Calculated properties

LaCo2AsN (Cmcm, #63) by r2SCAN -> NN Co–N separation 1.89 Å, NN Co–As separation 2.40 Å, NN La–N separation 2.61 Å
thortveitite-type manganese(II) diarsenate by r2SCAN+U -> NN As–O separation 1.68 Å, NN Mn–O separation 2.13 Å
UReC2 (Pnma, #62) by r2SCAN -> NN Re–C separation 2.11 Å, NN U–C separation 2.39 Å
LiMnI4 (P2/m) by r2SCAN+U+rVV10 -> NN Mn–I separation 2.76 Å, NN Li–I separation 2.89 Å
NiMnS4 (C2/m, #12) by r2SCAN+rVV10 -> NN Ni–S separation 2.27 Å, NN Mn–S separation 2.32 Å
Ag2BiTe3 (P21/m, #11) by r2SCAN+rVV10 -> NN Ag–Te separation 2.80 Å, NN Bi–Te separation 3.05 Å
Ba3Sr2Au4Zn2 (P-3m1, #164) by r2SCAN+rVV10 -> NN Au–Zn separation 2.65 Å, NN Sr–Au separation 3.10 Å, NN Ba–Au separation 3.31 Å, NN Ba–Zn separation 3.47 Å
MgHfF6 (Fm-3m) by r2SCAN -> NN Mg–F separation 1.98 Å, NN Hf–F separation 2.00 Å
Li2C2O2N8·4H2O (P-1) by r2SCAN+rVV10 -> NN O–H separation 0.97 Å, NN O–N separation 1.30 Å, nearest-neighbour N–N distance 1.31 Å, NN C–N separation 1.33 Å, NN Li–O separation 2.03 Å
BaAg2GeS4 (I-42m, #121) by r2SCAN -> NN Ge–S separation 2.22 Å, NN Ag–S separation 2.60 Å, NN Ba–S separation 3.26 Å
EuCd2P2 (P-3m1, #164) by r2SCAN -> NN Cd–P separation 2.63 Å, NN Eu–P separation 3.06 Å
LaInO (P4/nmm, #129) by r2SCAN -> NN La–O separation 2.37 Å, nearest-neighbour In–In distance 3.17 Å
Ag2O3 (Fdd2) by r2SCAN -> NN Ag–O separation 1.96 Å
ytterbium oxide selenide (P-3m1, #164) by r2SCAN -> NN Yb–O separation 2.23 Å, NN Yb–Se separation 2.96 Å
lautite (CuAsS) (Pnma, #62) by r2SCAN -> NN As–S separation 2.27 Å, NN Cu–S separation 2.27 Å
Ca2MnSbO6 (P21/m, #11) by r2SCAN+U -> NN Sb–O separation 1.95 Å, NN Mn–O separation 1.96 Å, NN Ca–O separation 2.31 Å
HoBiI6 (C2, #5) by r2SCAN+rVV10 -> NN Ho–I separation 3.01 Å, NN Bi–I separation 3.08 Å
cubic lanthanum aluminium oxide by r2SCAN -> NN Al–O separation 1.89 Å, NN La–O separation 2.68 Å
Ru2Te3Se (Pm) by r2SCAN+rVV10 -> NN Ru–Se separation 2.39 Å, NN Ru–Te separation 2.54 Å
Y2Cu2O5 (Pnma, #62) by r2SCAN -> NN Cu–O separation 1.83 Å, NN Y–O separation 2.26 Å
ZrGeO4 (I41/a) by r2SCAN -> NN Ge–O separation 1.77 Å, NN Zr–O separation 2.14 Å
Re6Se7I4 (R3c, #161) by r2SCAN+rVV10 -> NN Re–Se separation 2.49 Å, NN Re–I separation 2.78 Å
clinopyroxene ZnSiO3 (C2/c) by r2SCAN -> NN Si–O separation 1.61 Å, NN Zn–O separation 1.91 Å
ZrCoIrIn (F-43m, #216) by r2SCAN -> NN Co–In separation 2.78 Å, NN Ir–In separation 2.78 Å, NN Zr–Co separation 2.78 Å
scandium sulphate (R-3c, #167) by r2SCAN -> NN S–O separation 1.47 Å, NN Sc–O separation 2.07 Å
Ta5MnRu4 (P4/mmm) by r2SCAN -> NN Ta–Mn separation 2.64 Å, NN Ta–Ru separation 2.68 Å
orthorhombic scandium(III) molybdate by r2SCAN -> NN Mo–O separation 1.76 Å, NN Sc–O separation 2.07 Å
strontium iron rhenium oxide (C2/m, #12) by r2SCAN+U -> NN Re–O separation 1.90 Å, NN Fe–O separation 2.02 Å, NN Sr–O separation 2.60 Å
CaBe2As2 (P-3m1, #164) by r2SCAN -> NN Be–As separation 2.33 Å, NN Ca–As separation 2.94 Å
YZnPO (R-3m, #166) by r2SCAN -> NN Y–O separation 2.25 Å, NN Zn–P separation 2.36 Å
V3O5F3 (Cc, #9) by r2SCAN+U -> NN V–O separation 1.62 Å, NN V–F separation 1.91 Å
Ta2NbSe2S4 (Cm, #8) by r2SCAN+rVV10 -> NN Ta–S separation 2.46 Å, NN Nb–S separation 2.48 Å, NN Ta–Se separation 2.60 Å